At the r2SCAN+rVV10 level, a single S adatom on Pt(100) shows a distance to the nearest Pt atom (at the easiest hop's saddle) of 2.19 Å, a height above the clean surface's outermost atom (at the easiest hop's saddle) of 1.71 Å, a Bader charge (at the easiest hop's saddle) of -0.11 e and a magnitude of its Hirshfeld spin moment (at the easiest hop's saddle) of 0.00 μB.